## Ni₅Al₃Ge₂ (Cmcm, #63)
DFT (r2SCAN) results
σ_abs/V for a small spherical nanoparticle in water at λ = 400–700 nm: 18 μm²/μm³
σ_abs/V for a small spherical nanoparticle in water at λ = 700–1350 nm: 6.6 μm²/μm³

## Ag₂(NH₃)₄SO₄ (P4̄2₁c, #114)
r2SCAN+rVV10 results
Ag 4d orbital occupancy per atom: 9.8
mean energy of the filled silver 4d states measured from the valence band edge: -2.70 eV
O 2p orbital occupancy per atom: 4.9
mean energy of the filled oxygen 2p states measured from the valence band edge: -3.86 eV
N 2p orbital occupancy per atom: 4.4
mean energy of the filled nitrogen 2p states measured from the valence band edge: -6.02 eV

## PaON (Pnma, #62)
DFT (r2SCAN) results
Pa 6d orbital occupancy per atom: 1.7
mean energy of the filled protactinium 6d states measured from the valence band edge: -3.58 eV
Pa 5f orbital occupancy per atom: 1.5
mean energy of the filled protactinium 5f states measured from the valence band edge: -1.78 eV
O 2p orbital occupancy per atom: 4.6
mean energy of the filled oxygen 2p states measured from the valence band edge: -3.45 eV

## Sr₆IrAu (C2/m, #12)
r2SCAN+rVV10 results
remark: metallic, and in good metals electrons carry most of the heat
bulk modulus divided by modulus of rigidity: 1.75
longitudinal elastic wave velocity (vl): 2.66 km s⁻¹
transverse sound velocity: 1.52 km s⁻¹
mean acoustic wave velocity: 1.69 km s⁻¹
Debye temperature: 143 K
κL,min: 0.26 W/(m·K)

## Ni₁₅Cu₄Ga (P4/mmm, #123)
DFT (r2SCAN) results
plasma energy ħω_p: 4.60 eV
RMS Fermi velocity: 3.41 ×10⁵ m/s
product of electrical resistivity ρ and carrier mean free path λ: 9.86 ×10⁻¹⁶ Ω m²
lowest free-carrier plasma energy: 4.20 eV
plasma frequency along the direction where it is highest: 4.79 eV
ρ × λ (best axis): 8.95 ×10⁻¹⁶ Ω m²

## MoP₂O₇ (P2₁/c, #14)
r2SCAN+U results
bulk modulus divided by modulus of rigidity: 2.37
longitudinal elastic wave velocity (vl): 6.26 km s⁻¹
transverse sound velocity: 3.25 km s⁻¹
mean acoustic wave velocity: 3.64 km s⁻¹
Debye temperature: 454 K
κL,min: 1.2 W/(m·K)

## Ca₅Ge₂As₂ (Cmce, #64)
r2SCAN+rVV10 results
ΔEf: -1.05 eV per atom

## C₁₂H₁₁Br₂CuN₃ (P2₁, #4)
r2SCAN+rVV10 results
saturation magnetisation μ_0M_s: 0.037 T

## Ra₂ZnReO₆ (Fm3̄m, #225)
DFT (r2SCAN) results
N(EF) including spin-orbit coupling: 0.33 per eV per atom

## AuBS2 (C2/c)
r2SCAN+rVV10 results
Au 5d orbital occupancy per atom: 9.6
mean energy of the filled gold 5d states measured from the valence band edge: -3.52 eV
B 2p orbital occupancy per atom: 2.3
S 3p orbital occupancy per atom: 4.3
mean energy of the filled sulfur 3p states measured from the valence band edge: -4.33 eV

## C19H16F4O (P-1)
r2SCAN+rVV10 results
computed minimum vertical gap between the valence and conduction bands: 2.92 eV

## ScIrSn (P6₃/mmc, #194)
DFT (r2SCAN) results
worst-axis ρ0λ: 17.2 ×10⁻¹⁶ Ω m²

## ScAgGa₄ (Immm, #71)
DFT (r2SCAN) results
Sc 3d orbital occupancy per atom: 2.0
EF-referenced center of mass of the occupied Sc 3d partial DOS: -1.84 eV
Ag 4d orbital occupancy per atom: 9.8
EF-referenced center of mass of the occupied Ag 4d partial DOS: -5.11 eV
Ga 4s orbital occupancy per atom: 1.1
EF-referenced center of mass of the occupied Ga 4s partial DOS: -6.49 eV

## W₅O₁₁(PO₄)₂ (P2₁/c, #14)
hybrid DFT (HSE06) results
computed band gap Eg: 0.00 eV

## IrPd₃Sn₄ (Pm, #6)
DFT (r2SCAN) results
CIE 1976 lightness: 79
CIE 1976 a* coordinate: 0.00
b* value: 3
chroma C*: 3

## KAs₄O₆(N₃) (P6/mmm, #191)
hybrid DFT (HSE06) results
computed band gap Eg: 4.12 eV